{"formula": "LaAl2Si2 (lanthanum aluminum silicide)", "sg": "No. 164", "case": "V_Si[0] defect, 45-atom cell, μ_i = μ_i(pure element)", "xc": "MS-B86bl", "remark": "doubtful: it includes the strain energy of another functional's geometry", "ΔE_f [eV]": 2.10}
{"formula": "Y2PdGe2 (yttrium palladium germanide)", "sg": "No. 127", "xc": "r2SCAN meta-GGA", "DOS near E_F (about ±0.4 eV) [states/eV per atom]": 0.553}
{"formula": "1T-platinum disulfide", "case": "Cd_Pt defect, site fraction 1/9", "xc": "TM", "computed widest gap in the density of states around E_F [eV]": 0.380, "computed HOMO-LUMO gap [eV]": 0.000, "experiment": "undoped PtS2 (P-3m1): band gap 0.95 eV"}
{"formula": "Mg4Ag3Al intermetallic", "sg": "No. 123", "xc": "r2SCAN meta-GGA", "cell parameter a [angstrom]": 3.367, "c-axis length [angstrom]": 12.87, "theoretical density [g cm⁻³]": 5.095, "average distance from each atom to its closest neighbor [angstrom]": 2.858, "average bond length from Al to its 8 closest atoms [angstrom]": 2.898}